compound & symmetry & method & result \\
\hline
C3H3O2Br & Cmc21 & r2SCAN+rVV10 & effective hole mass parallel to a 3.0 mₑ; c-axis hole effective mass 3.9 mₑ; hole eff. mass (b direction) 23 mₑ \\
CsMnSbCl$_{6}$ & P312 & r2SCAN+U+rVV10 & m$_{h}$* (ab plane) 44 mₑ; c-axis hole effective mass 22 mₑ \\
SrZn2As2 & Pnma & r2SCAN & effective hole mass parallel to a 0.47 mₑ; hole eff. mass (b direction) 0.69 mₑ; c-axis hole effective mass 1.2 mₑ \\
ZnGe$_{2}$Cl$_{6}$ & C2/c & r2SCAN+rVV10 & c-axis hole effective mass 0.57 mₑ; hole effective mass along a* 2.3 mₑ; hole eff. mass (b direction) 3.0 mₑ \\
TlFeBr$_{2}$F & P4/mmm & r2SCAN+U & m$_{h}$* (ab plane) 0.51 mₑ; c-axis hole effective mass 0.54 mₑ \\
Gd4Mo4O11 & Pbam & r2SCAN+U & c-axis hole effective mass 2.0 mₑ \\
SrCaGaGeN & P2$_{1}$/m & r2SCAN & hole eff. mass (b direction) 0.082 mₑ; c-axis hole effective mass 1.1 mₑ; hole effective mass along a* 1.8 mₑ \\
Rb4La3SbS8 & R-3m & r2SCAN+rVV10 & m$_{h}$* (ab plane) 0.96 mₑ; c-axis hole effective mass 17 mₑ \\